Simulation summary

SnGeTe₂ in P4/mmm was studied in PBE, where its bulk modulus equals 45 GPa.

Pd₂Ni₃ in C2/m was studied in MACE-MPA-0 (machine-learned potential), where its bulk modulus equals 179 GPa.

In₈PN₃As₄ in R3m was studied in PET-OMAD-S (machine-learned potential), where its bulk modulus equals 69 GPa.

Within PET-OMat-S (machine-learned potential), Cd2MgZnSe4 in Pm is found to have a bulk modulus of 46 GPa.

Within SevenNet-0 (machine-learned potential), Ta₆NbC₇ in R3̄m is found to have a bulk modulus of 311 GPa.

Within MACE-MPA-0 (machine-learned potential), ScGaInAlO6 in Cm is found to have a bulk modulus of 141 GPa.

Within PBE+D3(BJ), TiGePTe₂ in R3m is found to have a bulk modulus of 42 GPa.

Within PET-OMat-S (machine-learned potential), NbSiC₂ in P3m1 is found to have a bulk modulus of 190 GPa.